Crystal	Space group	Case	Theory	Remark	Principal ²⁹Si hyperfine value (smallest in size) [MHz]	Principal ²⁹Si hyperfine value (middle in size) [MHz]	Principal ²⁹Si hyperfine value (largest in size) [MHz]
4H-SiC	P63mc	vanadium (V, which isn't a vacancy) on Si's site next to interstitial F, 4H polytype, charge -2, spin 1, on the hexagonal site of Si, about Cs symmetry, nucleus: Si with 1 F at 1.86 Å and 4 C at 1.88 to 1.95 Å, 3.08 Å from the atom with the most spin, mean of 2 alike	hybrid DFT (HSE06)	the isotropic part lacks core polarization	-14.6	-14.9	-18.1